Simulation summary

compound	space group	case	method	remark	result
NaLiZnO<sub>2</sub>	P3m1	-	DFT-r2SCAN	-	V/N 10.7 A^3/atom
KNa2VO4	I-42m	-	DFT-r2SCAN	doubtful	hole conductivity effective mass (directional harmonic mean) 3.654 m₀
Hf<sub>5</sub>Ta<sub>2</sub>C<sub>7</sub>	P-1	neutral interstitial B (B<sub>i</sub>), 28-atom cell	DFT-r2SCAN	-	maximum host-atom displacement 0.429 angstrom
TiMnCoGe	F-43m	neutral Mn on the Ge site (MnGe), 32-atom cell, from the pure elements	DFT-r2SCAN	doubtful	E<sub>f</sub> 1.27 eV